Compound, Case, Method, Remark, Stable charge q for E_F at the VBM of orthorhombic Hf0.5Zr0.5O2 [e], Equilibrium defect charge state for E_F at the orthorhombic Hf0.5Zr0.5O2 CBM [e]
H_i near the o-Hf0.5Zr0.5O2(100)/a-SiO2 interface, "depth 2.3 Å in o-Hf0.5Zr0.5O2 (from interface 1), 1 O neighbours at q = +1, 1 Si neighbours at q = -1", r²SCAN, one site in one model; shallow levels aren't counted; its depth differs with its charge, 1, -1